DFT results

compound & symmetry & case & functional & remark & spin population summed over all Hf atoms [electrons] & spin population summed over all O atoms [electrons] & spin population summed over all Ti atoms [electrons] & spin population summed over all Zr atoms [electrons] \\
\hline
HfO$_{2}$ (hafnium dioxide) & Pca2$_{1}$ & (Zr$_{Hf}$ + Ti$_{Hf}$) complex, spin-1/2 center with charge +1 and roughly C1 symmetry & r2SCAN on HSE06 geometries & a lower, rearranged state exists; the electron may be partly the host's own & -0.02 & 1.05 & -0.03 & 0.00 \\